ordered SrSe0.75Te0.25 in I4/mmm, No. 139 was studied in PBEsol, where its formation energy equals -1.96 eV per atom.

Within BEEF-vdW, Cl substituting for Te (site 3 of 4) in WMo2VTe8 in Pmm2 (1 in 16) is found to have a density of states within about 0.4 eV of the Fermi level of 0.366 states/eV per atom, a net spin moment of the cell of 0.004 μB and a largest spin moment on one atom of 0.005 μB.

Within PBEsol, a neutral C interstitial (C_{i}) in GaPtSr in P-6m2, No. 187 (24-atom supercell, elemental reference states) (remark: doubtful) is found to have a formation energy of 2.25 eV.

The (100) face of NbTi2CN2 in I4mm, No. 107 (film thickness 9.1 Å) was studied in r2SCAN+D3(BJ)-ATM, where its work function equals 3.22 eV.